Computed values

Calculations on Zr on Hf's site next to interstitial Cu in monoclinic HfO2 (P21/c) (in its lowest form at each charge) with DD-r2SCAN (remark: not checked against measurements) yield a lowest principal value of the elastic dipole (positive if it expands the crystal) (charge +1, Fermi level at the valence band top) of 3.7 eV, a middle principal value of the elastic dipole (positive if it expands the crystal) (charge +1, Fermi level at the valence band top) of 7.9 eV and a highest principal value of the elastic dipole (positive if it expands the crystal) (charge +1, Fermi level at the valence band top) of 14.0 eV.
With HSE06, we obtain for Si-site Be neighboring Si-site P in 4H-SiC (P6_3mc) (in its lowest form at each charge) (remark: not checked against measurements) a lowest principal value of the elastic dipole (positive if it expands the crystal) (charge -1, Fermi level at the valence band top) of -7.2 eV, a middle principal value of the elastic dipole (positive if it expands the crystal) (charge -1, Fermi level at the valence band top) of -6.5 eV and a highest principal value of the elastic dipole (positive if it expands the crystal) (charge -1, Fermi level at the valence band top) of -2.4 eV.